amorphous HfO2 with 6.7 OH per nm², reaction [C2H2N3]* + HfCl4 → Cl* + [C2H2N3]HfCl3* at a full inhibitor layer of 1,2,4-triazole (bound by triazole + OH* → C2H2N3* + H2O; 4.2 per nm²), 1.19 nm² cell; optB88-vdW//r2SCAN+rVV10 (remark: not checked against measurements; from a constrained structure, not a true saddle; one patch of a glass that a learned potential made); transition-state energy (relative to the separated reactants): -1.05 eV; activation barrier (from the adsorbed state): 0.39 eV
clean Cu(111), reaction Ru(dmpd)2 → C14H21Ru* + H* (by C-H scission; Ru(dmpd)2 = bis(2,4-dimethylpentadienyl)ruthenium) at a full inhibitor layer of butanethiol (bound by BuSH → C4H9S* + ½ H2; 6.1 per nm²), 1.48 nm² cell; rev-vdW-DF2//r2SCAN+rVV10 (remark: not checked against measurements; a surface atom is drawn up, over an unknown barrier; from a constrained structure, not a true saddle); transition-state energy (relative to the separated reactants): 4.64 eV; activation barrier (from the adsorbed state): 5.02 eV; shift of the transition-state energy by the inhibitor (inhibited less uninhibited surface, each at its best site): 4.22 eV
clean Ru(0001), reaction [C3H4F3S]* + Ru(EtCp)2 → EtCp* + [C3H4F3S]Ru(EtCp) (Ru(EtCp)2 = bis(ethylcyclopentadienyl)ruthenium) at a full inhibitor layer of CF3C2H4SH (bound by CF3C2H4SH → C3H4SF3* + ½ H2; 5.7 per nm²), less one molecule per cell,, 1.57 nm² cell; optB88-vdW//r2SCAN+rVV10 (remark: not checked against measurements; an inhibitor lifts off the surface, over an unknown barrier; includes a rearrangement of the surface; the reference layer relaxed to a lower form; the top may be a constrained point on the way into the layer); transition-state energy (relative to the separated reactants): 3.31 eV
clean W(110), reaction Ru(acac)3 → Ru(acac)2* + acac* (Ru(acac)3 = tris(acetylacetonato)ruthenium), 1.48 nm² cell; rev-vdW-DF2//r2SCAN+rVV10 (remark: r2SCAN+rVV10 missed its lab check on barriers; a higher saddle may lie on the way; a lower path may exist; a structure isn't fully relaxed); transition-state energy (relative to the separated reactants): -5.55 eV
a-SiO<sub>2</sub> (4.1 OH/nm²), reaction O-H* + CoCp(CO)2 → O-Co(CO)2* + CpH (CoCp(CO)2 = dicarbonyl(cyclopentadienyl)cobalt) at a full inhibitor layer of bis(dimethylamino)dimethylsilane (bound by SiMe2(NMe2)2 + H* → SiC4H12N* + C2H7N; 2.1 per nm²), less one molecule per cell,, 1.45 nm² cell; ωB97M-V//r2SCAN+rVV10 (remark: not checked against measurements; one patch of a glass that a learned potential made; the reference layer relaxed to a lower form; the slab has a lower form); transition-state energy (relative to the separated reactants): 1.63 eV; activation barrier (from the adsorbed state): 2.35 eV; shift of the transition-state energy by the inhibitor (inhibited less uninhibited surface, each at its best site): 0.58 eV; reaction energy (from the separated reactants to the adsorbed products): 0.53 eV; reaction energy (from the separated reactants to the separated products): 0.97 eV
clean TiN(100) surface, reaction [C11H19O2]* + Mo(CO)6 → [C11H19O2]Mo(CO)5* + CO at a full inhibitor layer of 2,2,6,6-tetramethyl-3,5-heptanedione (enol) (bound by Hthd → C11H19O2* + ½ H2; 1.7 per nm²), 1.78 nm² cell; r2SCAN+rVV10 (remark: not checked against measurements; from a constrained structure, not a true saddle); transition-state energy (relative to the separated reactants): 1.68 eV